Simulation summary

Zr2Ru5Ga2 (Cmcm), (191) surface | RPBE | N adsorption energy (RPBE) -1.00 eV
HfCu6Ga6(101) slab (Immm, #71) | RPBE | N adsorption energy (RPBE) -0.55 eV
NdCuZn (Pnma), (101) surface | RPBE | N adsorption energy (RPBE) -0.77 eV
LaCo2AsN (Cmcm), (112) surface | RPBE | N adsorption energy (RPBE) -0.23 eV